formula, method, remark, E_ads(step foot) relative to the gas-phase atom (negative = exothermic) [eV]
"single iron adatom at an A-type step, with its square microfacet, on Os(0001)", r2SCAN+rVV10, this method missed its lab check on metal adatoms, -5.618
isolated Sn(ads) at step B (triangular microfacet) of Ir(111), r2SCAN+rVV10, this method missed its lab check on metal adatoms; the program warned about an electronic state, -5.786
lone Ta adatom at a step of Rh(100) whose edge runs along a close-packed row, RPBE, the same calculation in r2SCAN+rVV10 missed its lab check on metal adatoms, -8.450
isolated Rh(ads) at step B (triangular microfacet) of Au(111), r2SCAN+rVV10, "this method missed its lab check on metal adatoms; the adatom is metastable, as it's lower once it enters or rearranges the surface; functionals disagree on its spin", -4.036